Computed values

We ran r2SCAN50 on GaAl4BP6 (#8) (+3% uniaxial strain along [010]) and found that its theoretical band gap Eg is 3.88 eV.

When Al3In2N2Sb3 (Cm) is calculated with DFT-HSE06, the theoretical band gap Eg is 0.00 eV.

We ran DFT-r2SCAN on spinel CoNi2O4 (#227) and found that its density ρ is 5.908 g/cm^3, its average distance from each atom to its closest neighbor is 1.918 Å, its unit cell dimension a is 8.145 Å and its mean distance between the nickel site and the 6 closest atoms is 1.960 Å.

We ran EAM (force field) on the Pt-Al compound Pt7Al (#225) and found that its lowest optical-branch frequency at the BZ center (negative for an imaginary mode) is 66.83 cm^-1.

We ran PET-OMat-S (machine-learned potential) on Y3Ge7 (Cmmm) (+2.4% biaxial strain in the (001) plane) and found that its V/N is 21.5 Å³ per atom.

When rubidium potassium lithium arsenide (Rb3K2LiAs2) (#166) is calculated with DFT-PBEsol (remark: doubtful), the hole effective mass mh* harmonically averaged over directions is 1.519 m_e.

We ran DFT-r2SCAN on chromium hafnium fluoride (CrHfF6) (#139) (no spin) and found that its energy referenced to the state obtained from a ferromagnetic (FM) initial guess is 2909 meV per Cr atom.

We ran WC on Sc3CuO (Cmcm) (+2% uniaxial strain along [100], other dimensions held) and found that its near-Fermi-level density of states (DOS, window half-width ≈ 0.2 eV) is 0.896 states/eV per atom.

We ran r2SCAN+D3(BJ) on TiPt2S2Se4 (#164) (+2% biaxial strain in the (0001) plane) and found that its (0001) out-of-plane strain is -3.048 %.

We ran SevenNet-l3i5 (machine-learned potential) on the Cr-Pt-Cu compound Cr3Pt4Cu (#123) (remark: not the ground state) and found that its V/N is 13.8 Å³ per atom.

When Zr2Cu2GeSiSb2 (#115) is calculated with DFT-PBEsol, the lowest optical-branch frequency at the BZ center (negative for an imaginary mode) is 71.68 cm^-1.

When the Co-Pd-Zn compound CoPd2Zn (#99) (+1.5% biaxial strain in the (001) plane) is calculated with DFT (LDA), the local orbital moment on the most magnetic species is 0.090 Bohr magnetons, the strain energy is 1.951 meV/atom and the average of the two in-plane principal stresses (tension taken as positive) is 1.543 GPa.

We ran DFT-PBEsol on Hf5Ag3 (P4/mmm) and found that its ΔEf is -0.09 eV per atom.

When sodium chromium fluoride (NaCrF6) (#225) (on the lattice of NaMoF6) is calculated with DFT-PBEsol, the net magnetization is 0.12 Bohr magnetons per atom.

When the Nb-Fe-Ir-Ni compound NbFeIrNi (#47) (-3% biaxial strain in the (001) plane) is calculated with DFT-PBEsol, the unit cell dimension a is 3.580 Å, the lattice constant b is 3.610 Å, the c is 3.887 Å, the density ρ is 13.21 g/cm^3, the average distance from each atom to its closest neighbor is 2.542 Å and the min. Ni–1NN distance is 2.542 Å.

We ran DFT-r2SCAN on Mg2PbSe2Te (#36) and found that its hole effective mass mh* harmonically averaged over directions is 1.253 m_e.

We ran SevenNet-l3i5 (machine-learned potential) on the Ta-Mo-Co-Cu compound Ta3MoCo2Cu2 (#99) and found that its GH is 39.21 GPa, its modulus of elasticity (Hill average) is 110.2 GPa, its C11 is 302.1 GPa, its C12 is 107.9 GPa, its C13 is 178.0 GPa and its C33 is 213.3 GPa.

We ran DFT-r2SCAN on thallium copper gallium telluride (TlCuGa2Te4) (#121) and found that its density ρ is 5.808 g/cm^3, its average distance from each atom to its closest neighbor is 2.690 Å, its unit cell dimension a is 6.393 Å, its c is 12.84 Å and its mean distance between the thallium site and the 4 closest atoms is 3.129 Å.

When the Ba-Pd-Sn compound BaPdSn2 (#63) is calculated with PET-MAD-S 1.6 (machine-learned potential), the V/N is 28.2 Å³ per atom.

We ran DFT-r2SCAN on titanium tungsten carbide (Ti3W3C4) (#156) and found that its ΔEf is -0.26 eV per atom.

We ran DFT (LDA) on the Hf-Fe-Pt compound Hf4Fe3Pt (#123) and found that its V/N is 15.1 Å³ per atom.

We ran DFT-PBEsol on RhC6N6H3 (#162) and found that its ΔEf is 0.25 eV per atom.

When BaGa2B2O7 (R32) is calculated with DFT-HSE06, the theoretical band gap Eg is 5.74 eV.

When C9H6CrO3 (#11) is calculated with HSE06+D3, the electron effective mass is 2.72 m_e.